Computed values

We ran HSEsol on a sheet of SnGeTe2 and found that its calculated minimum vertical band gap is 1.230 eV.

When Ga2AlPAs2 [P3m1, no. 156] (-1.5% biaxial strain in the (11-20) plane) is calculated with r²SCAN, the strain perpendicular to the (11-20) plane is 0.866 %.

We ran GGA-PBEsol on Sn2GeTe3 [P-3m1, no. 164] (+2.4% uniaxial strain along [1-100]) and found that its ΔE vs. the undeformed cell is 1.530 meV atom⁻¹ and its uniaxial stress (tension positive) is 0.830 GPa.

When BaPd2CTe [P4mm, no. 99] is calculated with PET-MAD-S 1.6 (machine-learned potential), the VRH shear modulus G is 24.25 GPa, the polycrystalline Young's modulus (Hill) is 64.63 GPa, the stiffness matrix element C11 is 95.32 GPa, the stiffness matrix element C12 is 40.08 GPa, the stiffness matrix element C13 is 54.95 GPa and the stiffness matrix element C33 is 88.61 GPa.

We ran WC on VW2MoSi8 [P2/m] and found that its density of states N(E) averaged over approximately EF ± 0.4 eV is 0.251 states/eV per atom.

When Y2CdSe4 [Fd-3m, no. 227] (at 1.5 GPa) is calculated with GGA-PBEsol, the atomic volume is 27.3 Å³/atom.

We ran GGA-PBEsol on InAlSb2 [P-4m2, no. 115] and found that its formation energy is -0.08 eV per atom.

When Zn2NiO3 [P-3m1] is calculated with GGA-PBE, the atomic volume is 9.9 Å³/atom.

When Zn4SiS6 [Cc, no. 9] is calculated with PW91, the calculated band-gap energy is 1.71 eV.

We ran GGA-PBE on Cs2SiSe4 [C2/m, no. 12] and found that its calculated minimum vertical band gap is 1.820 eV.

We ran GGA-PBE on TiTaRuCo [P4mm] and found that its intraband plasma frequency ωp (E ∥ c) is 3.933 eV, its orientation-averaged ρλ product is 12.48 10⁻¹⁶ Ω m², its resistivity–mean free path product in the basal plane is 12.14 10⁻¹⁶ Ω m² and its ρλ along the c-axis is 13.22 10⁻¹⁶ Ω m².

We ran GGA-PBE on RbCaNi4As4 [P4/mmm, no. 123] and found that its atomic volume is 19.3 Å³/atom.

When Cs2MoNaF6 [Fm-3m, no. 225] (+2.4% biaxial strain in the (111) plane) is calculated with GGA-PBE, the atomic volume is 18.8 Å³/atom.

We ran GGA-PBEsol on Pb2SSe [P2/m, no. 10] (+1% biaxial strain in the (010) plane) and found that its frequency of the lowest Γ-point optical mode (negative values denote imaginary frequencies) is 24.17 cm-1.

We ran HSE on a sheet of Cr3CoS4Br4 and found that its max. atomic spin moment ms is 3.006 Bohr magnetons.

When GaSbP2 [P-4m2, no. 115] (on the lattice of GaAlP2) is calculated with GGA-PBE, the density of states N(E) averaged over approximately EF ± 0.2 eV is 0.581 states/eV per atom.

When MgZnTe2 [R3m, no. 160] is calculated with GGA-PBE, the calculated band-gap energy is 1.40 eV.

When Cd2WGeO6 [R3, no. 146] is calculated with PBE+rVV10L (remark: doubtful), the electron band mass is 0.91 m_0.

We ran r²SCAN on InTe2 [P-3m1, no. 164] (+2% biaxial strain in the (001) plane) and found that its density of states N(E) averaged over approximately EF ± 0.2 eV is 0.553 states/eV per atom.

When ScInGa2O6 [R3, no. 146] (-1% biaxial strain in the (0001) plane) is calculated with DFT-LDA, the electron band mass is 0.31 m_0.

We ran PET-OMAD-S (machine-learned potential) on In3GaAs3Sb [Pm, no. 6] (remark: without LO-TO splitting) and found that its maximum zone-center phonon frequency (no LO-TO splitting) is 219 cm-1.

When TaNbCr4 [F-43m, no. 216] is calculated with GGA-PBEsol, the density of states N(E) averaged over approximately EF ± 0.2 eV is 1.084 states/eV per atom.

When Pb5Sb [R32, no. 155] is calculated with GGA-PBE, the density of states N(E) averaged over approximately EF ± 0.2 eV is 0.520 states/eV per atom.

When cubic rubidium manganese fluoride (on the lattice of KMnF3) is calculated with LDA+U, the max. atomic spin moment ms is 4.615 Bohr magnetons.